DFT results

formula  space group  case  theory  longitudinal modulus, as AMSET was given it [GPa]
cubic C3 Lu2 Sc2  I213  temperature: 600, bands: hse06, carriers: holes, doping: 19  strained cells' stresses (r2SCAN)  162